Calculated properties

dolomite-type MgSn(BO3)2 (temperature: 300, grain: 20, mass of: Mg, mass: 118.7) was studied in Boltzmann equation in r2SCAN, with Mg's mass set to 118.7, where its mean lattice thermal conductivity in grains of 20 nm at 300 K by the Boltzmann equation in r2SCAN, with one element's mass changed equals 4.34 W/(m K).
Within Boltzmann equation in r2SCAN, with Cd's mass set to 24.3, tetragonal Cd4BeTe5 (I-4, no. 82) (temperature: 300, grain: 20, mass of: Cd, mass: 24.3) is found to have a mean lattice thermal conductivity in grains of 20 nm at 300 K by the Boltzmann equation in r2SCAN, with one element's mass changed of 1.46 W/(m K).
Within Boltzmann equation in r2SCAN, with Rb's mass set to 300, trigonal Rb2PtC2 (P-3m1, no. 164) (temperature: 300, grain: 20, mass of: Rb, mass: 300.0) is found to have a mean lattice thermal conductivity in grains of 20 nm at 300 K by the Boltzmann equation in r2SCAN, with one element's mass changed of 3.69 W/(m K).
tetragonal LiYF4 (temperature: 300, grain: 20, mass of: Li, mass: 1.0) was studied in Boltzmann equation in r2SCAN, with Li's mass set to 1, where its mean lattice thermal conductivity in grains of 20 nm at 300 K by the Boltzmann equation in r2SCAN, with one element's mass changed equals 2.68 W/(m K).